Simulation summary

At the DFT (r2SCAN) level, a (100) slab of SmPt2Si2 in P4/nmm shows an E<sub>vac</sub> − E<sub>F</sub> of 4.23 eV.